Computed values

[r2SCAN+rVV10] Li3SbSe4 (space group I-42m): volume per atom = 24.8 Å³ per atom
[r²SCAN] Rb6IF12 (space group R-3): volume per atom = 24.7 Å³ per atom
[r²SCAN] ThRuSb2 (space group P4/nmm): volume per atom = 24.2 Å³ per atom
[r²SCAN] Na2YWO4(PO4) (space group Ibca): volume per atom = 14.4 Å³ per atom
[r2SCAN+U] CaLaFeCrO6 (space group Pc): volume per atom = 11.4 Å³ per atom
[r²SCAN] RhPd12Pt3 (space group P4/mmm): volume per atom = 14.9 Å³ per atom
[r²SCAN] RbCoNbSe3 (space group P2_1/m): volume per atom = 24.5 Å³ per atom
[r²SCAN] ScNbSi (space group P4/nmm): volume per atom = 18.6 Å³ per atom
[r2SCAN+U+rVV10] RbTl2MnCl5 (space group I4/mcm): volume per atom = 28.3 Å³ per atom
[r²SCAN] BaPdInGe2 (space group I4mm): volume per atom = 23.7 Å³ per atom
[r²SCAN] LaRuGa4 (space group Pmma): volume per atom = 19.0 Å³ per atom
[r2SCAN+rVV10] BiCu2GaSe4 (space group I-42m): volume per atom = 24.2 Å³ per atom